We ran DD-r2SCAN on interstitial nitrogen in monoclinic HfO₂ (P2₁/c) (total spin moment of 1 μB in the 0 charge state and 0 μB in the -1 charge state) (remark: the host also self-traps holes; such barriers missed their lab check, and real ones can be far lower) and found that its E_b,p (classical, CC diagram, q = -1 before capture) is 0.63 eV and its E_b (Marcus), hole capture, q = -1 is 0.27 eV.